Computed values

Formula; System; Method; d_min(C–Ru), adsorbate C to surface Ru [angstrom]; d_min(H–Ru), adsorbate H to surface Ru [angstrom]; d(C–H) in the adsorbate [angstrom]; d_max(Ru-C) within the adsorbate [angstrom]; Longest carbon-carbon bond length in the adsorbate [angstrom]
Ru(CH2CHCH2)2(cod) adsorbed on Ru(0001); cod: 1,5-cyclooctadiene; rev-vdW-DF2; 2.29; 1.98; 1.14; 2.33; 1.54